DFT results

YRhAuAg intermetallic in Pmmm, Li_Ag center, 1 in 8 by r2SCAN meta-GGA -> a 3.991 Å, unit-cell edge length b 4.096 Å, c 4.425 Å, average distance from the dopant site to its 12 nearest neighbors 2.932 Å, per-atom volume change ΔV/V0 -0.364 %